Simulation summary

Sc$_4$TaN$_5$ (space group I4/m, No. 87), double counting: following, bands: r2scan, kelvin: 600, wavelength: 633 by r2SCAN+DMFT at 600 K with no U on the anions, paramagnetic => lowest plasmon energy ħω_p from DMFT (highest-conductivity or averaged polarization) 2.17 eV
Cu$_3$NiO$_6$ (space group Cmmm, No. 65) by r2SCAN+DMFT at 600 K with no U on the anions, paramagnetic => lowest plasmon energy ħω_p from DMFT (highest-conductivity or averaged polarization) 6.41 eV
RaNbO$_3$ (space group Pm-3m, No. 221), double counting: following, kelvin: 600, wavelength: 633 by r2SCAN+DMFT at 600 K with no U on the anions, paramagnetic => lowest plasmon energy ħω_p from DMFT (highest-conductivity or averaged polarization) 1.99 eV
ZnNi$_9$Si$_2$AsO$_{16}$ (space group R-3m, No. 166), double counting: following, bands: r2scan, kelvin: 600, wavelength: 5000 by r2SCAN+DMFT at 600 K with no U on the anions, paramagnetic => lowest plasmon energy ħω_p from DMFT (highest-conductivity or averaged polarization) 0.69 eV